According to r2SCAN, Zr27O11 (P321) has a crystal density of 6.74 g/cm3, an energy relative to competing phases of 69 meV atom⁻¹, a cohesive energy of the solid of 6.54 eV/atom and a density of states at the Fermi energy of 0.32 per eV per atom.
At the the study of adsorption in HSE06 (starting from r²SCAN+rVV10's structures) level, the (101) surface of PrScS3 (Pnma) shows a HSE06 adsorption energy of CO of -0.36 eV.